the study of adsorption in HSE06 (starting from r2SCAN's structures) predicts that an Au3Ag3Li(0001) slab (space group P6_3/m) has an energy of adsorption of COOH from the Heyd–Scuseria–Ernzerhof (HSE06) functional of -0.44 eV, a HSE06 adsorption energy difference (COOH minus HCOO) of 0.651 eV and an energy of adsorption of HCOO from the Heyd–Scuseria–Ernzerhof (HSE06) functional of -1.09 eV.
r2SCAN gives a Cu3Se2(301) slab (space group P-42_1m) a surface energy of 0.40 J/m2.
r2SCAN+rVV10 predicts that the (102) surface of Sb3TeSe6 (space group P21/m) (remark: perhaps lowered by a distortion) has a surface energy of 0.27 J/m2.
r2SCAN gives Sc4CSe3 (space group R-3m) a density ρ of 4.87 g/cc, an E_coh per atom of 5.48 eV per atom and a total density of states (TDOS) at EF of 0.395 per eV per atom.
r2SCAN+rVV10, against HSE06's band edges predicts that C at an interstitial site (C(i)) in ordered In0.875Ga0.125P (space group F-43m) has a donor ionization energy of 0.79 eV, an acceptor ionization energy of 1.03 eV and a deepest defect transition level, from the nearer of the VBM and CBM of 0.61 eV.
HSE06 predicts that KTP-type RbSnO5As has a ΔHf of -1.65 eV per atom.
RPBE predicts that the (10-14) surface of HfTiC2 (space group R-3m) has a RPBE adsorption energy of N of -0.06 eV.
r2SCAN+rVV10 gives a Bi4As2Se3(0001) slab (space group P-3m1) a surface energy of 0.19 J/m2.